Computed values

Task: estimate the HSE06 result for the bismuth iron aluminum oxide BiFe2AlO6 (space group R3) (sheared by +3.6% between the [1-100] and [0001] axes).
Answer: computed band gap 2.5 eV

Task: estimate the PET-OMat-S (machine-learned potential) result for Mn2NiAu intermetallic (space group P4/mmm) (remark: without LO-TO splitting).
Answer: highest zone-center phonon frequency 229 cm-1

Task: estimate the PBEsol result for beta′-AgZn (space group Pm-3m).
Answer: bulk modulus 114 GPa

Task: estimate the GW (G0W0@PBEsol) result for cubic PbTiO3 (starting from the Pm-3m structure).
Answer: computed smallest direct gap 3.105 eV

Q: What does SevenNet-l3i5 (machine-learned potential) give for the tungsten vanadium nitride WVN2 (space group Pmm2)?
A: The bulk modulus is 366 GPa.

Q: What does PBE give for PbAl2HfO6 (space group P4/mmm)?
A: The computed smallest direct gap is 2.989 eV.

Q: What does WC give for Sr2HfSnO6 (space group I4/m) (remark: doubtful)?
A: The hole mass (harmonic mean over directions) is 2.241 m_e.

Q: What does PBE give for Zn6SeS2Te3 (space group P31m)?
A: The computed smallest direct gap is 0.418 eV.

Task: estimate the PET-OMAD-S (machine-learned potential) result for the hafnium tantalum carbide HfTa5C6 (space group P-3m1).
Answer: elastic constant C44 214.4 GPa, Poisson's ratio (Hill average) 0.264, longitudinal speed of sound in a polycrystal 5.975 km/s, transverse speed of sound in a polycrystal 3.382 km/s and elastic Debye temperature 501.7 K

Task: estimate the PBE result for a sheet of WSSe (remark: doubtful).
Answer: ionization energy 5.1 eV

Q: What does PBEsol give for CuPbBi2 intermetallic (space group P4/mmm)?
A: The density is 11.25 g/cm³, the mean distance to the nearest neighbour is 3.059 Å, the lattice constant a is 3.342 Å, the lattice constant c is 9.102 Å and the mean distance from the Cu site to its 14 nearest neighbours is 3.299 Å.

Task: estimate the HSE06 result for α-FeSO4 (ferromagnetically ordered).
Answer: computed band gap 3.9 eV

Q: What does r2SCAN give for Na4TiP2O9 (space group Cmme)?
A: The volume is 13 Å³/atom.

Q: What does r2SCAN give for wurtzite ZnS?
A: The formation energy is -1.0 eV/atom.
Experiment gives ZnS (F-43m) a formation enthalpy of -205.98 kJ/mol, or -1.0674 eV/atom (298 K, more stable of two crystalline forms).

Task: estimate the PBE result for Fe3Pt2Ni5 (space group C2/m) (+1.5% biaxial strain in the (001) plane).
Answer: volume 12 Å³/atom

Q: What does PET-OMat-S (machine-learned potential) give for the rubidium cadmium hafnium telluride Rb2CdHfTe4 (space group P-6m2)?
A: The bulk modulus is 15 GPa.

Q: What does PBE give for hexagonal Laves phase HfFe2 (uniaxial [0001] strain of +1.5%)?
A: The volume is 14 Å³/atom.

Task: estimate the PET-OMat-S (machine-learned potential) result for SnBi (space group Cmce).
Answer: volume 31 Å³/atom

Q: What does HSE06@PBE give for the tantalum oxide Ta2O5 (space group Cmmm) (biaxially strained by -0.5% in the (001) plane)?
A: The computed band gap is 4.0 eV.
Experimentally, unstrained Ta2O5 (phase not stated) has a band gap of 4.0 eV.

Task: estimate the GLLB-SC result for TiSnS2Se2 (space group P3m1).
Answer: hole mass (harmonic mean over directions) 0.258 m_e

Q: What does PBEsol give for the scandium gallium nitride Sc5GaN6 (space group P2/m)?
A: The computed band gap is 0.2 eV.

Task: estimate the PBEsol result for Au2AlBC2 (space group P-6m2).
Answer: density of states within about 0.2 eV of the Fermi level 0.268 states/eV per atom

Task: estimate the PET-OMAD-S (machine-learned potential) result for Pb2GeSe3 (space group P-3m1) (remark: without LO-TO splitting).
Answer: highest zone-center phonon frequency 155 cm-1

Task: estimate the LDA result for Sc3GaN4 (space group P4/mmm).
Answer: volume 11 Å³/atom